Simulation summary

Ag replacing Ge at a full screw dislocation in germanium (space group Fd-3m, cubic) (Burgers vector 1/2⟨110⟩, line along ⟨110⟩, core structure: glide set, reconstructed with a double period, one defect per 16.1 Å of line) was studied in HSE06 on r2SCAN geometries (remark: the same calculation in r2SCAN missed its lab check in Si; an electronic state is unsure), where its binding energy to the dislocation (positive if they attract, Fermi level 0.17 eV above the valence band) equals 1.58 eV and its binding energy to the dislocation (positive if they attract, Fermi level 0.42 eV above the valence band) equals 1.54 eV.
Within harmonic transition-state theory on rev-vdW-DF2, the surface reaction CHC(CH)N_ads → CHCCH_ads + N_ads on CoSi2(110), Co/Si termination (remark: this method missed its lab check on barriers; the surface itself rearranges) is found to have a log10 of the forward rate constant in s⁻¹ (200 °C) of -5.5, a log10 of the forward rate constant in s⁻¹ (300 °C) of -2.2, a log10 of the forward rate constant in s⁻¹ (400 °C) of 0.1 and a log10 of the backward rate constant in s⁻¹ (300 °C, per site at unit coverages) of 9.4.
Within optB88-vdW//rev-vdW-DF2, the reaction Al(N(CH3)2)I* → Al(N(CH3)2)* + I* on Al/Cu-terminated η2-CuAl(001) (axes b < c < a) (remark: this method puts whole depositions too far uphill) is found to have a reaction energy (each species adsorbed separately) of 0.11 eV.
the decomposition of ScI3* to ScI2* + I* over Al/Sc-terminated Al3Sc(111) in the presence of coadsorbed CH3CH(CH2)CH3 (3.4 nm⁻²) (1.16 nm² cell) was studied in harmonic transition-state theory on rev-vdW-DF2 (remark: this method missed its lab check on clean surfaces' barriers; the barrier may be too high, as the path starts above the reactants' lowest state; the saddle has no imaginary mode on a rigid slab; the layer rearranges into a higher form than its reference, and a lower one may exist; any barrier to entering the layer is left out; may be too fast, as any rise to the separated fragments isn't counted), where its log10 of the reaction probability per collision from the gas (300 °C, if the layer doesn't block it) equals -0.4.
Within r2SCAN meta-GGA, an extra W atom in organosilicate glass (SiCOH), CH2 bridge fraction 25% (charge 0, mean over cells' lowest sites) (remark: not checked against measurements; the glass is a bond-switching model) is found to have a solution energy (against bulk W) of 4.80 eV and a solution energy (against a free W atom) of -3.13 eV.
Within r2SCAN meta-GGA, the Σ3 (111)[1-10] symmetric tilt CSL boundary in CsCl-type RhAl with Rh substituted by Ge (most stable site, one solute atom per 0.61 nm²) is found to have a shortest Ge-Rh distance from the solute of 2.51 Å, a shortest Ge-Al distance from the solute of 2.62 Å and a Voronoi volume of the Ge solute of 15.0 Å³.
Within r2SCAN meta-GGA, an O atom (bonded to 3 In; to 3 In and 1 Ga without the defect; 2.95 Å from the defect) at an O vacancy holding one H (charge +1; as H on metal; the missing O was bonded to 4 In; nearest metals In at 2.2 Å, In at 2.4 Å, In at 2.6 Å, In at 2.7 Å and Ga at 2.9 Å) in amorphous InGaO_x (In/Ga = 3/1) (remark: such values missed their lab check; a learned potential made the glass) is found to have a quadrupole coupling C_Q of ¹⁷O of -3.17 MHz and a field-gradient asymmetry η of 0.88.
An ordered monolayer of the carboxylic acid C5H10O2 (R-COOH → RCOO* + ½ H2, R = butyl) on clean Pd(111) single-crystal surface (5.09 molecules per nm², 1 per cell) was studied in rev-vdW-DF2 (remark: r2SCAN+rVV10's magnetism here may be an artefact), where its number of gauche bonds in the tails equals 0 per cell, its mean number of bonds to the surface equals 2 per molecule and its mean bond length from the molecule's O to the surface's Pd equals 2.09 Å.
Within r2SCAN+rVV10, Al/Au(111) (single adatom, 1.5% biaxial compression) is found to have an energy change on exchange with a surface atom of -0.408 eV.
Within LAK on r2SCAN+rVV10 geometries, γ-InSe in space group R3m with Cl on 6.25% of its Se sites, N(Cl) = 1.1×10²¹ cm⁻³ (bulk layered crystal, periodic array of neutral dopants, site beside 3 In (in its layer's upper half, along z), at the undoped r2SCAN+rVV10 lattice, no spin-orbit coupling) (remark: the same calculation in HSE06 missed its lab check) is found to have a rise of the absorption edge (undoped host with as many electrons in rigid bands) of 0.850 eV, an optical effective mass (undoped host with as many electrons in rigid bands) of 0.416 m_e and a unscreened plasma energy (undoped host with as many electrons in rigid bands) of 1.88 eV.
the tetragonal MoSi2(110) surface (Mo/Si-terminated) containing one In-on-Si point defect at a depth of 4.5 Å was studied in rev-vdW-DF2, where its height of In above the clean surface's top atoms equals -4.51 Å, its displacement of In from the lattice site equals 0.07 Å, its distance from In to the nearest Si equals 2.66 Å, its distance from In to the nearest Mo equals 2.68 Å, its Bader charge of In equals 0.22 e and its largest displacement of a host atom equals 0.16 Å.
Within r2SCAN with HSE06 band edges + a hydrogenic model with r2SCAN's band mass, Te on P's site in zinc-blende AlP (space group F-43m) (remark: this method missed its lab check) is found to have a transition level above valence band (+1/0) of 2.23 eV and a transition level below conduction band (+1/0) of 0.05 eV.
Within r2SCAN ΔSCF, an In atom (neighbours O at 2.08, 2.23, 2.24, 2.28 and 2.38 Å; H at 1.76 Å; nearest metal In at 3.06 Å; 1.76 Å from the defect) at interstitial H (charge -1; as H on metal; nearest metals In at 1.8 Å, In at 1.9 Å, In at 2.1 Å, Zn at 3.1 Å and In at 3.4 Å) in amorphous InZnO_x (In/Zn = 5/1) (remark: not checked against measurements; a learned potential made the glass; the structure isn't a minimum in HSE06; usually not the lowest form at this charge; without the cell's charged background, about 0.2 eV higher per unit of positive charge) is found to have a core-level In 3d binding-energy shift (relative to its element's mean in the defect-free film) of 0.19 eV.
The reaction NH2N(CH3)2(g) → NH2* + N(CH3)2* (dissociative adsorption; NH2 goes to the N rest atom and N(CH3)2 to the Ga adatom) at an adatom and the nearest rest atom (bare Ga and bare N) on clean Ga-adatom GaN(000-1)-(2×2) surface (1.05 nm² cell) was studied in r2SCAN+rVV10 (remark: not checked against measurements), where its adsorption energy before reaction (negative if bound) equals -2.12 eV and its reaction energy (from the separated reactants to the product) equals -2.61 eV.
Rh on Hf's site in monoclinic HfO2 (space group P21/c) (charge -2, spin 1/2, about C1 symmetry, nucleus: O with 3 Hf at 2.08 to 2.14 Å, 2.54 Å from the atom with the most spin) was studied in r2SCAN on HSE06 geometries (remark: the sign means little, as η is near 1), where its quadrupole coupling eQVzz/h of ¹⁷O equals -0.68 MHz.
Within HSE06+D3(BJ), W-on-Hf substitution near the interface between an amorphous HfO2 overlayer and a WS2 monolayer (2.2 Å into the amorphous HfO2 from interface 1, at a site bonded to 7 O) (remark: one site in one model; its depth differs with its charge) is found to have a net spin moment (charge state +1) of 1 μB, a length of the W atom's shortest bond, to O (charge state +1) of 1.803 Å, an intrinsic atomic orbital (IAO) charge of the W atom (charge state +1) of 1.78 e and a largest Hirshfeld spin of one atom, on W (charge state +1) of 0.74 μB.
Si (Fd-3m) with Zn on 0.781% of the Si sites (3.9×10²⁰ cm⁻³) (periodic array of neutral dopants, at the undoped r2SCAN lattice, no spin-orbit coupling) was studied in LAK on r2SCAN geometries (remark: not checked against measurements; its carriers are neither clearly free nor bound), where its magnetic moment per dopant equals 0.77 μB, its magnetic moment on Zn equals 0.07 μB and its magnetic moment on Zn's neighbors equals 0.13 μB.
B atom adsorption on the (0001) surface of elemental ruthenium (space group P6_3/mmc, hexagonal) (unreconstructed, with the B step (close-packed, with a triangular microfacet), on the vicinal (01-19) surface with terraces 10.5 Å wide on average, between A and B steps in turn, one B per 8.1 Å of step, with B in the terrace's middle, in an hcp hollow, bonded to 3 Ru of the terrace) was studied in DFT (PBEsol) (remark: converged only to about 0.04 eV), where its change in the work function from the clean surface's equals 0.06 eV.
Within rev-vdW-DF2, the band of the C-H stretch of CH3 bonded to Mo and Si (the higher in wavenumber of 2 such; 2 modes per cell) at the reacting site before the step Cl* + SiMe3* → SiMe3Cl (earlier: SiMe3Cl dissociates at its bond to Cl) on uncovered (110) face of molybdenum (1.1 nm² cell) (remark: such values missed their lab check in r2SCAN+rVV10) is found to have a harmonic wavenumber (intensity-weighted mean) of 2944 cm-1.
Within HSE06 hybrid DFT, the Sc–W complex (Sc_Hf–W_Hf) in ordered Hf0.5Zr0.5O2 (space group Pc, monoclinic) (polar orthorhombic phase, Hf and Zr in alternate (001) planes, charge 0, spin 1/2, about C1 symmetry, nucleus: W with 7 O at 1.94 to 2.23 Å, part of the defect and with the most spin) is found to have a net spin on the atom (in its Voronoi cell) of 0.754 electrons, a net s spin on the atom (in its PAW sphere) of 0.041 electrons, a net p spin on the atom (in its PAW sphere) of 0.003 electrons and a net d spin on the atom (in its PAW sphere) of 0.738 electrons.
Within r2SCAN meta-GGA, interstitial O near the a-HfO2/a-InGa3Zn2O8 interface (3.1 Å into the amorphous HfO2 from interface 1, bonded to 1 Hf + 2 O at charge +2, bonded to 4 Hf at charge -2, Fermi level at the VBM of amorphous InGa3Zn2O8, against O2 molecules) (remark: one site in one model; its depth differs with its charge; not checked against measurements) is found to have a formation energy (charge +2) of -0.81 eV.
the gas-phase abstraction Pt(CH3)2(cod) + O → Pt(CH2)(CH3)(cod) + OH (cod: 1,5-cyclooctadiene) was studied in ωB97X-D3(BJ), where its Hirshfeld charge on the Pt in the first product equals 0.35 e, its O-H distance (new bond in the second product) equals 0.98 Å, its O-H Mayer bond order (new bond in the second product) equals 0.99 and its Hirshfeld charge on the O in the second product equals -0.17 e.
Within r2SCAN meta-GGA, the 12 O atoms (those within 4 Å of the defect) at an O vacancy holding one H (charge -1; as H on metal; the missing O was bonded to 2 Ga and 1 Zn; nearest metals Zn at 1.8 Å, Ga at 1.8 Å, Ga at 2.4 Å, Ga at 3.0 Å and Ga at 3.2 Å) in amorphous GaZnO_x (Ga/Zn = 2/1) (remark: not checked against measurements; a learned potential made the glass; it may ionize in a larger cell; metals trap two of the electrons; without the cell's charged background, about 0.2 eV higher per unit of positive charge) is found to have a mean initial-state O 1s binding-energy shift (relative to the same atoms without the defect) of -0.21 eV.
the gas-phase reaction Mo(MeCp)(CO)(NO) + SiH(OSiH3)3 → MoH(Si(OSiH3)3)(MeCp)(CO)(NO) (second reactant: a molecular model of a hydride; surface modeled: silica) was studied in PBE0-D3(BJ)//ωB97X-D3(BJ) (remark: not checked against measurements; the bond is only partly broken in the product), where its reaction enthalpy at 298 K equals -174.1 kJ/mol.